{"compound": "Hf2GaAl3", "space_group": "R-3m", "system": "neutral Al-on-Ga antisite, 24-atom cell", "method": "GGA-PBEsol", "density of states within about 0.4 eV of the Fermi level [states/eV per atom]": 0.368}
{"compound": "Co₃GaGe₂", "space_group": "P6/mmm, hexagonal", "system": "neutral Ge vacancy, 36-atom cell", "method": "EV93", "remark": "doubtful", "net spin moment of the cell [μB]": 8.018}
{"compound": "RuNi₅", "space_group": "Pmmn, orthorhombic", "method": "GGA-PBEsol", "bulk modulus [GPa]": 235}
{"compound": "BaMgZn2Ga2", "space_group": "P-3m1", "system": "(11-20) surface, 8.8 Å film", "method": "r²SCAN", "density of states within about 0.2 eV of the Fermi level [states/eV per atom]": 0.499}
{"compound": "Ni₂AuCuSn₄", "space_group": "P-3m1, trigonal", "method": "MACE-MPA-0 (machine-learned potential)", "remark": "without LO-TO splitting", "top optical phonon [cm-1]": 213}
{"compound": "LaNiAgSi2", "space_group": "P4/nmm", "system": "(100) surface, 8.3 Å film", "method": "r2SCAN+rVV10", "density of states within about 0.2 eV of the Fermi level [states/eV per atom]": 0.578}
{"compound": "Y₂ScNiCu₂Al₃", "space_group": "Amm2, orthorhombic", "system": "neutral Al interstitial, 36-atom cell", "method": "HSE06", "density of states within about 0.4 eV of the Fermi level [states/eV per atom]": 0.465}
{"compound": "Y₃Au₂Zn", "space_group": "P4/mmm, tetragonal", "system": "(110)-oriented surface, 12.6 Å film", "method": "HSE06", "density of states within about 0.2 eV of the Fermi level [states/eV per atom]": 0.592}
{"compound": "PtCuAl", "space_group": "F-43m", "method": "GGA-PBEsol", "calculated band gap [eV]": 0.00}
{"compound": "ZnSn₂Bi", "space_group": "R3m, rhombohedral", "method": "GGA-PBEsol", "lowest optical phonon at the zone centre (negative if imaginary) [cm⁻¹]": 63.39}
{"compound": "TaSn₄Se₁₀", "space_group": "P-3m1, trigonal", "system": "Te substitutional on Se (site 2 of 5), 1 in 30", "method": "PET-MAD-S 1.6 (machine-learned potential)", "remark": "doubtful: it includes the strain energy of another functional's geometry", "substitution energy [eV]": 0.62}
{"compound": "RbK4CuO2Se", "space_group": "P4/mmm", "method": "SG4", "calculated widest gap near the Fermi level [eV]": 1.162, "calculated gap between filled and empty levels [eV]": 1.162}
{"compound": "stannite-type copper cadmium tin selenide", "system": "Sc substitutional on Sn, 1 in 4", "method": "r2SCAN+SOC", "remark": "doubtful: it includes the strain energy of another functional's geometry", "substitution energy [eV]": -2.75}
{"compound": "In₄HgSe₃", "space_group": "Pmn2₁, orthorhombic", "method": "GGA-PBEsol", "energy of formation [eV/atom]": -0.27}
{"compound": "Zn₃SSe₂", "space_group": "I-4m2, tetragonal", "system": "(100)-oriented surface, 7.8 Å film", "method": "r²SCAN", "surface energy [J/m2]": 0.44}
{"compound": "TiRu₃Al₂", "space_group": "P4/mmm, tetragonal", "system": "neutral Ti antisite on the Al site, 24-atom cell, from the pure elements", "method": "SevenNet-0 (machine-learned potential)", "defect formation energy [eV]": -0.57}
{"compound": "MoBiO4", "space_group": "Pnc2", "method": "PBEsol+DMFT", "largest lasting moment of a d shell in the paramagnet [μB]": 0.799, "largest instantaneous moment of a d shell [μB]": 1.651}
{"compound": "MoOI₃Cl", "space_group": "Cm, monoclinic", "method": "vdW-DF3-opt2", "volume [Å³/atom]": 28.2}
{"compound": "YPd₅Al₂", "space_group": "I4/mmm, tetragonal", "system": "(100)-oriented surface, 10.2 Å film", "method": "BEEF-vdW", "work function [eV]": 4.48}
{"compound": "Sn₃SiGe₄", "space_group": "Cm, monoclinic", "system": "neutral Sn vacancy (site 1 of 6), 48-atom cell, from the pure elements", "method": "r²SCAN", "remark": "doubtful: a label or description may not fit the structure that was computed", "defect formation energy [eV]": 2.08}
{"compound": "Y₄Co₄InGa", "space_group": "P4/m, tetragonal", "method": "LDA", "remark": "doubtful", "net moment [μB/atom]": 0.09}
{"compound": "Si₅C", "space_group": "Cm, monoclinic", "system": "Sb substitutional on Si (site 5 of 10), 5% Sb", "method": "GGA-PBEsol", "density of states within about 0.4 eV of the Fermi level [states/eV per atom]": 0.108}
{"compound": "Hf₃ZrIr₄Sb₄", "space_group": "P-42m, tetragonal", "method": "HSE06", "volume [Å³/atom]": 21.2}
{"compound": "cobalt monogermanide", "space_group": "Pnma, orthorhombic", "system": "(100)-oriented surface, 8.0 Å film", "method": "GGA-PBEsol", "net moment [μB/atom]": 0.37}
{"compound": "CuHf₂Bi₃", "space_group": "P-4m2, tetragonal", "system": "Hg substitutional on Cu, 1 in 4", "method": "vdW-DF", "density of states within about 0.4 eV of the Fermi level [states/eV per atom]": 0.560}
{"compound": "CuNi₂GeO₆", "space_group": "R3, rhombohedral", "method": "PET-OMat-S (machine-learned potential)", "shear modulus (Hill average) [GPa]": 76.89, "Young's modulus (Hill average) [GPa]": 200.8, "elastic constant C11 [GPa]": 292.8, "elastic constant C12 [GPa]": 128.9, "elastic constant C13 [GPa]": 114.8, "elastic constant C33 [GPa]": 253.1}
{"compound": "famatinite Cu3SbS4", "space_group": "I-42m", "method": "mBEEF", "density of states within about 0.4 eV of the Fermi level [states/eV per atom]": 0.230}
{"compound": "HgGeSe", "space_group": "Pmn2₁, orthorhombic", "system": "(110)-oriented surface, 16.6 Å film", "method": "GGA-PBEsol", "remark": "doubtful: the gap is so narrow that the bands may be crossed or inverted", "calculated band gap [eV]": 0.04}
{"compound": "Sn₂Ge₂SSe₇", "space_group": "P3m1, trigonal", "system": "neutral Sn interstitial, 36-atom cell", "method": "rev-vdW-DF2", "density of states within about 0.4 eV of the Fermi level [states/eV per atom]": 0.338}
{"compound": "Ge₃SiC", "space_group": "Cm, monoclinic", "system": "(010)-oriented surface, 3.7 Å film", "method": "r²SCAN", "ionization energy [eV]": 5.05}
{"compound": "GdPt₂In", "space_group": "P6₃/mmc, hexagonal", "system": "(10-10)-oriented surface, 11.8 Å film", "method": "GGA-PBEsol", "surface energy [J/m2]": 1.67}
{"compound": "TiNiCu₂", "space_group": "P4/nmm, tetragonal", "system": "(101)-oriented surface, 8.8 Å film", "method": "TM", "calculated band gap [eV]": 0.00}